Calculations on the (10-10) surface of BaRh2In (space group P63/mmc) (12.0 Å film) with r²SCAN+D3(BJ)-ATM yield an electron work function of 3.0 eV.
Calculations on the (001) face of Ca4Ir intermetallic (space group I4_1/amd) (slab thickness = 8.1 Å) with PBEsol yield an electron work function of 2.8 eV.
Calculations on the (0001) face of Sc6Sn2O (scandium tin oxide) (space group P-3m1) (slab thickness = 5.1 Å) with r²SCAN+D3(BJ)-ATM yield an electron work function of 3.8 eV.
Calculations on the (110) face of TaPtAl intermetallic (space group F-43m) (slab thickness = 19.1 Å) with rMS-RPBEl yield an electron work function of 4.1 eV.